DFT results

| formula | space group | case | method | remark | result |
|---|---|---|---|---|---|
| MnGa2O4 | C2/m | (010) surface, 7.5 Å film | HISS | not the ground state | largest spin moment on one atom 4.441 μB |
| Ba2Ag3GaAl4 | P-4m2 | - | r2SCAN+D3(BJ)+SOC | doubtful: it includes the strain energy of another functional's geometry | formation energy -0.2 eV/atom |
| W4CoCuAl10 | No. 47 | - | MS-B86bl | - | density of states within about 0.4 eV of the Fermi level 0.274 states/eV per atom; spin polarisation near the Fermi level -33.79 %; largest spin moment on one atom 1.719 μB |
| CuCo2As2O8 | No. 2 | Ge atom occupying an As lattice site (Ge_As), 1 in every 8 substituted | HSE06 hybrid DFT | doubtful: it includes the strain energy of another functional's geometry | substitution energy 0.6 eV |